DFT results

DFT-r2SCAN run on Zn2AlPN4 [#82] finished: computed band-gap energy = 3.44 eV
DFT-HSE06 run on Bi4O4SeCl2 [#139] finished: computed band-gap energy = 1.50 eV
DD-r2SCANH with spin-orbit coupling run on Cd2Si2AsP3 [#5] finished: computed band-gap energy = 1.98 eV
DFT-r2SCAN run on Os2GeSi2 [#60] finished: computed band-gap energy = 1.17 eV